Simulation summary

[DFT-PBEsol] TiWN₂ [P3̄m1], 15 GPa (remark: doubtful): mean magnitude of the group velocity on the Fermi surface = 4.180 10⁵ m/s
[DFT-PBE] TiAlN [I4̄m2]: mass density = 4.095 g/cm³, nearest-neighbor distance averaged over all atoms = 2.025 angstrom, unit-cell edge length a = 4.212 angstrom, unit-cell parameter c = 8.126 angstrom, mean Al-site bond distance (CN = 3) = 2.086 angstrom